DFT results

MACE-MPA-0 (machine-learned potential) gives the nickel tin antimonide Ni2SnSb in R-3m an elastic constant C11 of 127.9 GPa, an elastic constant C12 of 81.44 GPa, an elastic constant C13 of 85.71 GPa, an elastic constant C33 of 77.82 GPa and an elastic constant C44 of 20.01 GPa.
SevenNet-0 (machine-learned potential) predicts that the Ce-Rh compound Ce2Rh in R-3m (remark: doubtful: it relaxed to a cell whose proportions differ from the given one's by over 8%) has an elastic constant C11 of 28.89 GPa, an elastic constant C12 of 20.26 GPa, an elastic constant C13 of 24.47 GPa, an elastic constant C33 of 39.99 GPa and an elastic constant C44 of 8.18 GPa.
MACE-MPA-0 (machine-learned potential) predicts that PdLaGeO in P4/nmm (remark: doubtful: it relaxed to a cell whose proportions differ from the given one's by over 8%) has an elastic constant C11 of 110.8 GPa, an elastic constant C12 of 72.80 GPa, an elastic constant C13 of 91.95 GPa, an elastic constant C33 of 154.2 GPa and an elastic constant C44 of -30.57 GPa.
PET-MAD-S 1.6 (machine-learned potential) predicts that In2CsClBr2 in I4/mmm has an elastic constant C11 of 24.49 GPa, an elastic constant C12 of 19.02 GPa, an elastic constant C13 of 6.12 GPa, an elastic constant C33 of 30.68 GPa and an elastic constant C44 of -18.80 GPa.